First-principles data

Crystal & Symmetry & Case & Method & Remark & Ionisation energy [eV] & expt. \\
\hline
ordered Bi2S0.5Se2.5 & Pm, #6 & two-dimensional structure, layer number N = 1 & HSE06@PBE & doubtful & 6.27 & - \\
B4 MgO (11-20) & - & film 9.9 angstroms in thickness & DFT-LDA & - & 6.00 & MgO (Fm-3m): ionisation energy = 9.1 eV (UPS) \\